DFT results

With r²SCAN, we obtain for Y2MgS3 [I4/mmm] a reflectance trough wavelength of 580 nm and a reflectance R(λ_dip) of 38 %.